Computed values

Compound	Symmetry	System	Theory	Remark	Result	expt.
ScNi2Si2	No. 139	-	PBE	-	magnetic moment 0.00 μB/atom	-
Zn2SeBr2	No. 36	-	a calculation of effective masses (r²SCAN on HSE06+D3's structure, without spin-orbit coupling)	or more	hole mass in the heaviest direction 50 mₑ	-
LaNi2Si2	No. 139	-	r²SCAN, from the Fermi surface	-	mean plasma frequency 4.62 eV	-
LiInI	No. 12	-	r2SCAN	-	density 4.11 g/cm³; energy above competing phases 116 meV/atom; cohesive energy 2.56 eV/atom; states at Fermi level 0.18 per eV per atom	-
NbHSe2	No. 160	-	r²SCAN+rVV10	-	electron effective mass 0.66 m_e	-
AgTcO3	Pm-3m	-	r²SCAN, from the optical spectrum	-	plasma energy of the free electrons 3.57 eV	-
ordered HfNI0.5Br0.5	No. 25	-	a calculation of effective masses (r²SCAN on HSE06+D3's structure, without spin-orbit coupling)	or more	electron mass in the heaviest direction 50 mₑ	-
yttrium oxyorthogermanate (Y2GeO5)	No. 15	-	r²SCAN, of the electrons alone, at long wavelengths	-	refractive index 1.860; birefringence 0.023	Y2GeO5 (phase not stated): refractive index = 1.848
AlGeTe3	R-3	temperature: 300, doping: 19	a constant relaxation time in r²SCAN	-	Seebeck coefficient with 10¹⁹ electrons per cm³ at 300 K from the bands alone -322 μV/K; Seebeck coefficient with 10¹⁹ holes per cm³ at 300 K from the bands alone 429 μV/K	-
TcSb2	Pnnm	-	r2SCAN	-	volume 22.4 Å³/atom	-
rock-salt KCl	Fm-3m	-	r²SCAN+rVV10	-	density 2.04 g/cm³; energy above competing phases -344 meV/atom; cohesive energy 3.41 eV/atom	density = 1984 kg/m³ (sylvine), cohesive energy = 647.67 kJ/mol, or 3.3563 eV per atom (enthalpy of atomisation at 298 K)
ordered Rb0.5K0.5IO3	No. 6	-	r2SCAN	-	density 4.31 g/cm³; energy above competing phases 5 meV/atom; cohesive energy 3.11 eV/atom	-